- Ca2ZnO3 (Immm): DFT (r2SCAN) enthalpy of formation -2.63 eV atom⁻¹